First-principles data

r²SCAN+rVV10 gives 119Sn Mössbauer spectroscopy of SnTh2K2Te6 [C2/m, monoclinic] a Sn Mössbauer isomer shift with respect to CaSnO3 or SnO2 of 3.74 mm/s, a ΔEQ(Sn) of 0.26 mm/s, a zz component of the Sn electric-field-gradient tensor in its principal axis system of -3.03 ×10²¹ V/m² and a Sn-site field-gradient asymmetry parameter of 0.35.
DFT (r2SCAN) predicts that LaYO2CN2 [P3m1, trigonal] has a rigidity modulus of 22.1 GPa, a Young's modulus E of 62.4 GPa, a Poisson's ratio (μ) of 0.41, a ρ of 4.65 g/cm^3, a bulk modulus of elasticity of 115 GPa and an AU of 5.4.